Within r²SCAN, Ga7GeO12 (R-3) is found to have a shear modulus of 68 GPa and a modulus of elasticity of 184 GPa. Sr2Th2As3P (R-3m) (temperature: 300, grain: 50) was studied in r2SCAN+rVV10, where its κ_L along c at 300 K (r2SCAN-BTE) equals 5.93 W m-1 K-1 and its κ_L/κ_L,bulk for 50 nm grains at 300 K (r2SCAN+vdW) equals 45 %. Mg3Cs4Br4Cl6 (Cmce) was studied in r2SCAN, of the electrons alone, at long wavelengths, where its refractive index equals 1.631 and its birefringence δ equals 0.009. Within HSE06, Ca2TlI5 (Cmcm) is found to have a computed bandgap energy of 4.3 eV. Bi2PtSr4 (I-42d) was studied in r2SCAN+rVV10, where its magnetic moment per atom equals 0.0 μB per atom. HfCuRbS3 (Cmcm) was studied in r2SCAN+rVV10, where its magnetic moment per atom equals 0.0 μB per atom. Within G₀W₀@PBEsol, TlAs2O6 (P-31m) (start: PBEsol) is found to have a G_0W_0(PBEsol) QP spectral weight Z at the Fermi energy of 0.58, a band narrowing at E_F from PBEsol to G0W0 of -6 % and a G0W0 occupied bandwidth (PBEsol starting point) of 8.84 eV. Sb2O2BrF (P-1) was studied in r2SCAN+rVV10, where its volume equals 20 Å^3/atom. Within r²SCAN, a (10-11)-oriented surface of Ti3AlSi3O12N (R3) is found to have a surface formation energy of 1.6 J m-2. Within a fit to the RPA's screening (on r2SCAN's bands), AlCdSbTe (Pmn21) is found to have a range-separation parameter of 1.13 Å⁻¹. HgAg2SiTeS3 (Cm) was studied in a thermal average over PBEsol's bands (fitted to HSE06's, with spin-orbit coupling), where its electron conductivity effective mass (HSE06) equals 0.233 m0. Within OFR2, Pt2Mo-type Ni2Mo is found to have a magnetic moment per atom of 0.0 μB per atom.